{"compound": "Na3BP2", "space_group": "P21/c", "method": "PBE", "ΔHf [eV atom⁻¹]": -0.35}